Computed values

Formula & Symmetry & Theory & Remark & Formation energy [eV per atom] & measured \\
\hline
TiCuAl & P3m1 & rev-vdW-DF2 & doubtful: it includes the strain energy of another functional's geometry & -0.1 & - \\
ordered Cs$_{0.5}$K$_{0.5}$F & P4/mmm & PBEsol+D3(BJ) & doubtful: it includes the strain energy of another functional's geometry & -2.7 & - \\
monoclinic calcium dicarbide-II & - & revTPSS & doubtful: it includes the strain energy of another functional's geometry & -0.2 & CaC2 (C11, I4/mmm): formation enthalpy = -59.8 kJ/mol (298 K) \\
Pt$_{2}$Pd$_{4}$Si$_{3}$ & Amm2 & optB88-vdW & - & -0.6 & - \\
TaNbPN & P1 & GGA-PBE & doubtful: it includes the strain energy of another functional's geometry & -0.8 & - \\
Cd3Hg2STe4 & Cm & DFT-LDA & - & -0.3 & - \\
Co2NiPtSi8 & I4/mmm & PET-OMat-S (machine-learned potential) & - & -0.4 & - \\
YCl (yttrium monochloride) & R$\bar{3}$m & rev-vdW-DF2 & - & -1.6 & - \\
PbGe$_{3}$Se$_{4}$ & I4/mmm & r2SCAN meta-GGA & doubtful: it includes the strain energy of another functional's geometry & -0.2 & - \\
Ta$_{4}$CN$_{3}$ & Fmm2 & GGA-PBEsol & - & -1.1 & - \\
ordered NiSi$_{0.5}$Ge$_{0.5}$ & Pmc2$_{1}$ & GGA-PBE & - & -0.4 & - \\
galena (lead monosulfide) & - & GGA-PBE & - & -0.6 & formation enthalpy = -98.32 kJ/mol (single crystal, 298.15 K) \\
ε-FeSi-type nickel monosilicide & - & DFT-LDA & - & -0.4 & NiSi (Pnma): formation enthalpy = -85.9 kJ/mol, or -0.445 eV/atom \\
NbWS4 & Pm & rev-vdW-DF2 & - & -1.2 & - \\
ordered SrHf$_{0.5}$Ti$_{0.5}$O$_{3}$ & I4/m & SevenNet-l3i5 (machine-learned potential) & - & -3.3 & - \\
Ta3WO8 & C2/m & GGA-PBEsol & - & -2.5 & - \\